First-principles data

We ran r²SCAN+rVV10 on Ba₂ZnBiP (P2₁/m, monoclinic) (T = 300 K) and found that its a-axis phonon thermal conductivity κph is 0.98 W/m·K, its lattice thermal conductivity along the b axis is 2.7 W/m·K and its LTC along the c-axis is 1.1 W/m·K.
Experimentally, Co3O4 (Fd-3m) has a thermal conductivity of 12.8 W/(m K). When spinel Co₃O₄ (T = 300 K) is calculated with r²SCAN+U, the phonon thermal conductivity is 70 W/m·K, the kL (no isotope scattering) is 70 W/m·K, the lattice thermal conductivity of a polycrystal with 100 nm grains is 26 W/m·K, the lattice contribution to the thermal diffusivity is 23 mm²/s, the CV/V is 3.04 MJ/(m³ K) and the anharmonic phonon linewidth as a percentage of phonon frequency (weighted by heat capacity) is 0.32.
When Ti2O(PO4)2 (C2/m) (at 600 K) is calculated with r2SCAN, the a-axis phonon thermal conductivity κph is 2.4 W/m·K, the lattice thermal conductivity along the b axis is 4.1 W/m·K and the LTC along the c-axis is 1.9 W/m·K.
When YIn3Se4 (R-3m) (at 300 K) is calculated with r²SCAN+rVV10, the a-axis phonon thermal conductivity κph is 0.99 W/m·K, the lattice thermal conductivity along the b axis is 0.99 W/m·K and the LTC along the c-axis is 0.50 W/m·K.